{"formula": "amorphous 10:1:1 indium-gallium-zinc oxide", "case": "10 O atoms (those within 4 Å of the defect) at an O vacancy holding one H (charge +1; as H on metal; the missing O was bonded to 3 In; nearest metals In at 1.8 Å, In at 2.2 Å, In at 2.3 Å, In at 3.2 Å and In at 3.6 Å)", "xc": "r2SCAN meta-GGA", "remark": "not checked against measurements; a learned potential made the glass; without the cell's charged background, about 0.2 eV higher per unit of positive charge", "mean initial-state O 1s binding-energy shift (relative to the same atoms without the defect) [eV]": 0.19}
{"formula": "gas-phase reaction PCl3 + HF → PFCl2 + HCl", "xc": "ωB97M(2)//PBE0-D3(BJ)", "remark": "not checked against measurements; the barrier from the reactants' complex may be much higher", "activation enthalpy at 298 K (one step, from separated reactants) [kJ/mol]": 147.7}
{"formula": "the reaction O3* → O2* + O* on Ru(0001) precovered with 1.3 (Cp) per nm²", "case": "1.59 nm² cell", "xc": "r2SCAN+rVV10//rev-vdW-DF2", "remark": "the same calculation in rev-vdW-DF2 missed its lab check on clean surfaces' barriers; no saddle, as the path falls straight to the products; a reactant or product has no intact minimum; further bonds break past the saddle", "energy of the proposed path's top relative to the gas-phase reactant [eV]": -3.91}
{"formula": "amorphous In2O3", "case": "In atom (bonded to 6 O at 2.09 to 2.29 Å), non-defective cell, melt-quench realization 3", "xc": "LAK on r2SCAN geometries", "remark": "such values missed their lab check, which had only other elements; a learned potential made the glass", "quadrupole coupling C_Q of ¹¹⁵In [MHz]": -267}
{"formula": "bcc Mo(110) / 1 atomic plane of rock-salt TiN(001) / bcc Mo(110) junction", "case": "stack listed bottom to top, 7:5:7 surface unit cells, maximum strain 2.6%, twist between close-packed rows of successive crystals 9° then 9°", "xc": "PBEsol + Landauer transport", "remark": "the same calculation in r2SCAN missed its lab check on sharp joins of pure metals; an idealized interface; a layer is distorted or partly rebuilt", "specific resistance [fΩ m²]": 1.21, "mean electron reflection probability [%]": 60.1, "Landauer conductance per area [×10¹⁵ S/m²]": 0.4977}
{"formula": "clean amorphous InGaZnO4", "case": "C atom (bonded to 3 F and C; C-F 1.33 to 1.39 Å, C-C 1.51 Å) of intact adsorbed hexafluoroacetylacetone (enol), coverage 0.86 × 10¹⁴ cm⁻²", "xc": "r2SCAN+rVV10", "remark": "one small patch, and a learned potential made the glass; at best metastable, as a reacted form is lower; a bond of the surface opens", "height above the adsorbate-free surface's top heavy atom [Å]": 1.5}
{"formula": "amorphous Ga2O3", "case": "O atom (bonded to 4 Ga; 2.94 Å from the defect) at interstitial H (charge +1; as a hydroxyl; nearest metals Ga at 2.5 Å, Ga at 2.7 Å, Ga at 2.8 Å, Ga at 2.8 Å and Ga at 2.8 Å)", "xc": "HSE06 on r2SCAN geometries", "remark": "such values missed their lab check; a learned potential made the glass", "quadrupole coupling C_Q of ¹⁷O [MHz]": -0.98}
{"formula": "gas-phase dissociative electron attachment e⁻ + 1-C6H12 → nPr⁻ + allyl", "case": "parent molecule: 1-hexene, allyl: allyl radical", "xc": "PBE0-D3(BJ)//ωB97X-D3(BJ)", "remark": "not checked against measurements", "thermochemical threshold energy at 0 K [eV]": 3.15}
{"formula": "CH4/CoSi2(110) with mixed Co/Si termination", "xc": "detailed balance with unit sticking on optB88-vdW//rev-vdW-DF2", "remark": "the same calculation in rev-vdW-DF2 missed its lab check on binding energies", "log10 of the desorption rate constant in s⁻¹ (200 °C)": 10.8, "log10 of the desorption rate constant in s⁻¹ (300 °C)": 11.0, "log10 of the desorption rate constant in s⁻¹ (400 °C)": 11.1}
{"formula": "low-cristobalite SiO2(101) with 4.9 single silanol groups per square nanometre", "case": "reaction O-AlCl2* + H2O + H2O → O-AlCl(OH)* + HCl + H2O (co-reactant's ligand exchange; following O-H* + AlCl3 → O-AlCl2* + HCl; the grafted Al is bonded to one O and one OH of the surface), lateral cell area of 1.63 nm²", "xc": "ωB97M-V//r2SCAN+rVV10 with a CCSD(T) cluster correction", "remark": "r2SCAN+rVV10 missed its lab check on barriers; a lower path may exist; the saddle covers only part of the step", "activation barrier (from the adsorbed state) [eV]": 1.50, "transition-state energy (relative to the separated reactants) [eV]": 0.02, "reverse barrier (from the adsorbed products) [eV]": 0.54, "overall barrier (largest rise from any state to a later one, desorption included) [eV]": 1.59}
{"formula": "LaF3 (0001)", "case": "reaction La(OCH3)2* + F* + CH3OH(g) → La(OCH3)3* + HF(g) at a top La atom (originally bonded to 9 F), A = 1.33 nm² per surface cell", "xc": "r2SCAN+rVV10", "remark": "not checked against measurements", "reaction energy of the ligand's uptake [eV]": 0.61}
{"formula": "amorphous 5:1:6 indium-gallium-zinc oxide", "case": "O atom (bonded to 3 Zn; 2.81 Å from the defect) at an O vacancy holding one H (charge -1; as H on metal; the missing O was bonded to 2 In and 2 Zn; nearest metals Zn at 2.0 Å, Zn at 2.1 Å, In at 2.1 Å, In at 2.3 Å and In at 3.7 Å)", "xc": "LAK on r2SCAN geometries", "remark": "such values missed their lab check; a learned potential made the glass; metals trap two of the electrons, and in HSE06 such forms are almost never as stable as charge +1; includes a lasting rearrangement of the glass; the sign means little, as η is near 1", "quadrupole coupling C_Q of ¹⁷O [MHz]": 2.77}
{"formula": "Ir5La", "sg": "P6/mmm", "case": "crystal structure from r2SCAN", "xc": "r2SCAN + SOC", "mean Fermi velocity [×10⁵ m/s]": 3.18}
{"formula": "Al3Os2", "sg": "I4/mmm", "xc": "TASK", "remark": "not checked against measurements", "product ρλ of resistivity and mean free path (constant mean free path, along a) [×10⁻¹⁶ Ω m²]": 12.3, "product ρλ of resistivity and mean free path (constant mean free path, along c) [×10⁻¹⁶ Ω m²]": 44.0, "product ρλ of resistivity and mean free path (constant mean free path, averaged over directions) [×10⁻¹⁶ Ω m²]": 16.2}
{"formula": "adsorbate-free Ge(001)-(2×1)", "case": "reaction Ga(CH3)3(g) → Ga(CH3)2* + CH3* (dissociative adsorption; the two halves go to the two atoms of one dimer) at whichever two nearby dimer atoms give the lowest path (bare Ge and bare Ge), lateral cell area of 2.56 nm²", "xc": "rev-vdW-DF2//r2SCAN+rVV10", "remark": "not checked against measurements", "reaction energy (from the separated reactants to the product) [eV]": -1.71}
{"formula": "chlorinated monoclinic HfO2(-111), with 9.2 Cl per nm²", "case": "reaction Hf(N2H4)* + N2H4(g) → Hf(N2H4)2* at a top Hf atom (originally bonded to 4 O and 3 Cl), 1.31 nm² cell", "xc": "r2SCAN+rVV10", "remark": "not checked against measurements; includes the strain of a crowded layer; may include a rearrangement of the surface", "reaction energy of the ligand's uptake [eV]": -1.17}
{"formula": "gaseous Ir(CH2CHCH2)(CO)3", "case": "10 Pa diluted in 100 Pa N2", "xc": "unimolecular rate theory on r2SCAN-D4//PBE0-D3(BJ)", "remark": "the same calculation in ωB97M-V missed its lab check on main-group rates", "log10 of an upper bound on the total one-step unimolecular decomposition rate in s⁻¹ (100 °C)": 3.6, "log10 of an upper bound on the total one-step unimolecular decomposition rate in s⁻¹ (200 °C)": 5.3, "log10 of an upper bound on the total one-step unimolecular decomposition rate in s⁻¹ (300 °C)": 6.1, "log10 of an upper bound on the total one-step unimolecular decomposition rate in s⁻¹ (400 °C)": 6.5}
{"formula": "gallium monoarsenide (GaAs)", "sg": "F-43m", "case": "Shockley partial of 90° character, Burgers vector 1/6⟨112⟩, line along ⟨110⟩, glide plane (111), core structure: glide set, with the double-period reconstruction, dipole array with cores 20 Å apart", "xc": "r2SCAN meta-GGA", "remark": "not checked against measurements", "smallest bond angle (at the As core) [degrees]": 94, "largest bond angle (at the As core) [degrees]": 133, "lowest change in an atom's Voronoi volume from the bulk (at the As core) [%]": -6.0, "highest change in an atom's Voronoi volume from the bulk (at the As core) [%]": 6.9}
{"formula": "a-Ta2O5", "case": "reaction Ta-O + NH3 → Ta-NH2 + H-O of one molecule with one Ta-O bond, mean of representative bonds, n = 3", "xc": "PBE0-D3(BJ) on r2SCAN+rVV10 geometries", "remark": "the same calculation in r2SCAN+rVV10 missed its lab check on reaction energies; a learned potential made the glass; the search is unsure in glasses with a metal; at some sites the attacked bond doesn't fully break", "reaction energy (from the free gas and the empty glass, negative if favourable) [eV]": 1.10}
{"formula": "CH3CH2I_ads on molybdenum (110)", "xc": "RPBE//rev-vdW-DF2", "remark": "the same calculation in rev-vdW-DF2 missed its lab check on binding energies", "harmonic free energy of adsorption at 10 Pa (200 °C) [eV]": 0.64, "harmonic free energy of adsorption at 10 Pa (300 °C) [eV]": 0.89, "harmonic free energy of adsorption at 10 Pa (400 °C) [eV]": 1.12}
{"formula": "the gas-phase reaction [AgCl]2 → 2 AgCl", "xc": "PBE0-D3(BJ)", "remark": "not checked against measurements", "dissociation enthalpy at 298 K [kJ/mol]": 173.2, "reaction entropy at 298 K and 1 bar [J/(mol K)]": 136}
{"formula": "C dangling bond (backed by three Si) with added NH2 near the interface of SiO2 on the polar faces of 4H-SiC", "case": "at a depth of 0.9 Å in 4H-SiC, measured from interface 2 between its C face (000-1) and SiO2", "xc": "HSE06 hybrid DFT", "remark": "one site in one model; shallow levels aren't counted; a lower structure may be missing", "stable charge with the Fermi level at the VBM of 4H-SiC [e]": 1, "stable charge with the Fermi level at the CBM of 4H-SiC [e]": 0.00}
{"formula": "amorphous 1:1:4 indium-gallium-zinc oxide", "case": "O vacancy holding one H (charge 0; with one electron trapped on metals)", "xc": "HSE06 on r2SCAN geometries", "remark": "not checked against measurements; a learned potential made the glass; such forms are almost never the stable ones; some sites may ionize in a larger cell", "standard deviation of the whole ESR pattern from In, Ga and H hyperfine splittings (mean over 4 sites) [mT]": 104.2, "standard deviation of the whole ESR pattern from In, Ga and H hyperfine splittings (lowest of 4 sites) [mT]": 5.7, "standard deviation of the whole ESR pattern from In, Ga and H hyperfine splittings (highest of 4 sites) [mT]": 280.6, "scatter (1σ) of the standard deviation of the whole ESR pattern from In, Ga and H hyperfine splittings (over 4 sites) [mT]": 121.4}
{"formula": "aqueous-phase scission of the vanadium–oxygen bond in VO(OH)2-OVO(OH)2 (a molecular model for V2O5) by H3PO4", "case": "+3 explicit H₂O, c(etchant) = 1 mol/L, metal first coordinates the entering group, alternative to the most favorable path found", "xc": "PBE0-D3(BJ)/SMD//B3LYP-D4", "remark": "this method missed its lab check; the metal has fewer neighbors than in many solids, so may react far more easily than its film; the metal may hold too few waters; ωB97M-V's barriers on metals are below measured ones; forms with a further bridge, which can be much lower, were left out", "Gibbs energy barrier at 25 °C (largest rise from the reactants or any minimum reached first) [kJ/mol]": 59.0}